Simulation summary

* L11 PtCu in R-3m, pressurized to 20 GPa: GGA-PBEsol (ρλ)_c 13.83 10⁻¹⁶ Ω m²
* LaRu2Si2 in I4/mmm, using the LaNi2Si2 cell parameters: r²SCAN (ρλ)_c 8.548 10⁻¹⁶ Ω m²